DFT results

a free-standing (011) film of 8 cation layers cut from polar orthorhombic (Pca21) HfO2, polar axis c, with 1 × (O replaced by NH) on each face per 37 Å² cell by HSE06 on r²SCAN+rVV10 geometries (remark: not checked against measurements; includes the effect of the field from its faces' net charge; it may have no barrier to the lower form; only metastable) -> surface excess energy per unit area, averaged over the top and bottom surfaces and referenced to the crystal and free NH3 and H2O at 0 K 2.143 J/m^2, E_form referenced to monoclinic P21/c bulk and free molecular NH3 and H2O at 0 K 693.5 meV per cation
a free-standing (101) film of 16 cation layers cut from polar orthorhombic (Pca21) Hf0.5Zr0.5O2, polar axis c, Hf and Zr in alternate planes, bare by PBEsol on r²SCAN+rVV10 geometries (remark: not checked against measurements; unsure, as the film's gap is nearly or fully closed in r2SCAN+rVV10; includes the effect of the field from its faces' net charge; it may have no barrier to the lower form; only metastable) -> slab energy in excess of the bulk crystal divided by the total area of both surfaces 2.061 J/m^2, E_rel (reference: bulk monoclinic P21/c) 351.1 meV per cation
polar o-phase (Pca21) ZrO2 (111) film with 3 layers of metal ions and vacuum on both sides, polar axis c, bare by r²SCAN+rVV10 (remark: not checked against measurements; includes the effect of the field from its faces' net charge) -> slab energy in excess of the bulk crystal divided by the total area of both surfaces 1.521 J/m^2, E_rel (reference: bulk monoclinic P21/c) 758.9 meV per cation